First-principles data

G0W0 from r2SCAN, before the exciton predicts that RbBr4 in P1, no. 1 has a calculated E_g (G0W0, no excitonic correction) of 3.74 eV. AFQMC on the volume (with the RPA's size correction) predicts that CsNbN2 in Fd-3m has a B_AFQMC of 107 GPa, a V_AFQMC of 21.84 Å3/atom and an AFQMC volume correction of -0.6 %. r2SCAN meta-GGA predicts that a (061)-oriented Zr8Bi surface in Cmcm, no. 63 has a work function Φ of 3.60 eV. r2SCAN+rVV10 gives BaS2 in C2/c a formation energy of -1.69 eV atom⁻¹.